monoclinic HfO2 (space group P21/c, no. 14), (W_{Hf}–Si_{Hf}) defect complex, overall spin moment 1 μB when the defect charge is +1, 2 μB when it is 0, metastable arrangement when it is +1 by HSE (remark: such values missed their lab check) → structural relaxation energy of the q = +1 state from the atomic positions of the q = 0 state 0.90 eV, Huang–Rhys factor in charge state +1, starting from the geometry of charge state 0 18, effective vibrational quantum ħΩ at charge +1 along the generalized coordinate Q between charge states +1 and 0 43 meV, structural relaxation energy of the q = 0 state from the atomic positions of the q = +1 state 0.93 eV, Huang–Rhys factor in charge state 0, starting from the geometry of charge state +1 19, effective vibrational quantum ħΩ at charge 0 along the generalized coordinate Q between charge states +1 and 0 42 meV
beta-Si3N4 (space group P63/m, no. 176), (Ge_{Si}–C_{Si}) defect complex, overall spin moment 1 μB when the defect charge is +1, 0 μB when it is 0, metastable arrangement when it is 0 by HSE (remark: from an extrapolated curve; such values missed their lab check) → structural relaxation energy of the q = +1 state from the atomic positions of the q = 0 state 1.40 eV
alpha-Al2O3 (space group R-3c), N on O's site, net spin 0 μB at charge +3 and 1 μB at charge +2 by HISS (remark: it has rearranged away from the named sites; a lower electronic state was found; such values missed their lab check) → structural relaxation energy of the q = +3 state from the atomic positions of the q = +2 state 2.98 eV, Huang–Rhys factor in charge state +3, starting from the geometry of charge state +2 32, effective vibrational quantum ħΩ at charge +3 along the generalized coordinate Q between charge states +3 and +2 92 meV, structural relaxation energy of the q = +2 state from the atomic positions of the q = +3 state 5.74 eV, Huang–Rhys factor in charge state +2, starting from the geometry of charge state +3 110, effective vibrational quantum ħΩ at charge +2 along the generalized coordinate Q between charge states +3 and +2 53 meV
4H-SiC, (V_{C}–F_{C}) defect complex, both defects at cubic (k) sites of the C sublattice, net magnetic moment 1 μB at q = +2 and 0 μB at q = +1, not the lowest-energy form but a metastable one at q = +1 by r²SCAN (remark: such values missed their lab check) → structural relaxation energy of the q = +2 state from the atomic positions of the q = +1 state 0.44 eV, Huang–Rhys factor in charge state +2, starting from the geometry of charge state +1 8.6, effective vibrational quantum ħΩ at charge +2 along the generalized coordinate Q between charge states +2 and +1 45 meV, structural relaxation energy of the q = +1 state from the atomic positions of the q = +2 state 0.50 eV, Huang–Rhys factor in charge state +1, starting from the geometry of charge state +2 8.7, effective vibrational quantum ħΩ at charge +1 along the generalized coordinate Q between charge states +2 and +1 51 meV
alpha-quartz SiO2, (Li_{i}–N_{O}) defect complex, overall spin moment 1 μB when the defect charge is -1, 0 μB when it is -2, metastable arrangement when it is -2 by DD-r2SCAN (remark: one charge is never the lowest (negative U); the pair isn't bound at some charges; such values missed their lab check) → structural relaxation energy of the q = -1 state from the atomic positions of the q = -2 state 2.47 eV, Huang–Rhys factor in charge state -1, starting from the geometry of charge state -2 78, effective vibrational quantum ħΩ at charge -1 along the generalized coordinate Q between charge states -1 and -2 28 meV, structural relaxation energy of the q = -2 state from the atomic positions of the q = -1 state 2.22 eV, Huang–Rhys factor in charge state -2, starting from the geometry of charge state -1 46, effective vibrational quantum ħΩ at charge -2 along the generalized coordinate Q between charge states -1 and -2 44 meV
wurtzite AlN (space group P63mc), O on N's site, net spin 0 μB at charge +1 and 1 μB at charge 0 by HSE (remark: one charge is never the lowest (negative U); such values missed their lab check) → structural relaxation energy of the q = +1 state from the atomic positions of the q = 0 state 1.57 eV, Huang–Rhys factor in charge state +1, starting from the geometry of charge state 0 26, effective vibrational quantum ħΩ at charge +1 along the generalized coordinate Q between charge states +1 and 0 55 meV, effective vibrational quantum ħΩ at charge 0 along the generalized coordinate Q between charge states +1 and 0 51 meV, photoluminescence linewidth at 0 K for recombination of a valence-band hole with the defect in charge state 0 0.76 eV
diamond cubic Si, (Cl_{i}–Bi_{Si}) defect complex, total spin moment of 0 μB in the +2 charge state and 1 μB in the +1 charge state by HISS (remark: one charge is never the lowest (negative U); the pair isn't bound at some charges; such values missed their lab check) → structural relaxation energy of the q = +2 state from the atomic positions of the q = +1 state 0.36 eV, Huang–Rhys factor in charge state +2, starting from the geometry of charge state +1 14, effective vibrational quantum ħΩ at charge +2 along the generalized coordinate Q between charge states +2 and +1 25 meV, effective vibrational quantum ħΩ at charge +1 along the generalized coordinate Q between charge states +2 and +1 15 meV, photoluminescence linewidth at 0 K for recombination of a valence-band hole with the defect in charge state +1 0.22 eV
periclase (MgO), Sn_{Mg} defect, total spin moment of 0 μB in the +2 charge state and 1 μB in the +1 charge state by r²SCAN (remark: one charge is never the lowest (negative U); from an extrapolated curve; such values missed their lab check) → structural relaxation energy of the q = +1 state from the atomic positions of the q = +2 state 1.45 eV, Huang–Rhys factor in charge state +1, starting from the geometry of charge state +2 19
wurtzite GaN, (Sc_{Ga}–P_{N}) defect complex, total spin moment of 1 μB in the +1 charge state and 0 μB in the 0 charge state by HISS (remark: the pair isn't bound at some charges; such values missed their lab check) → structural relaxation energy of the q = +1 state from the atomic positions of the q = 0 state 0.57 eV, Huang–Rhys factor in charge state +1, starting from the geometry of charge state 0 14, effective vibrational quantum ħΩ at charge +1 along the generalized coordinate Q between charge states +1 and 0 36 meV, structural relaxation energy of the q = 0 state from the atomic positions of the q = +1 state 0.68 eV, Huang–Rhys factor in charge state 0, starting from the geometry of charge state +1 15, effective vibrational quantum ħΩ at charge 0 along the generalized coordinate Q between charge states +1 and 0 41 meV
C (space group Fd-3m, no. 227), O_{C} defect, total spin moment of 0 μB in the +2 charge state and 1 μB in the +1 charge state by HSE (remark: such values missed their lab check) → structural relaxation energy of the q = +2 state from the atomic positions of the q = +1 state 0.39 eV, Huang–Rhys factor in charge state +2, starting from the geometry of charge state +1 9.4, effective vibrational quantum ħΩ at charge +2 along the generalized coordinate Q between charge states +2 and +1 41 meV, structural relaxation energy of the q = +1 state from the atomic positions of the q = +2 state 0.84 eV, Huang–Rhys factor in charge state +1, starting from the geometry of charge state +2 11, effective vibrational quantum ħΩ at charge +1 along the generalized coordinate Q between charge states +2 and +1 79 meV
β-Ga2O3, (H_{i}–V_{Ga}) defect complex, 4-fold O-coordinated Ga site, mean distance 1.84 Å, total magnetic moment 2 μB for q = +2 and 1 μB for q = +1 by DD-r2SCAN (remark: the same atoms are lower as another defect; such values missed their lab check) → structural relaxation energy of the q = +2 state from the atomic positions of the q = +1 state 1.61 eV, structural relaxation energy of the q = +1 state from the atomic positions of the q = +2 state 2.73 eV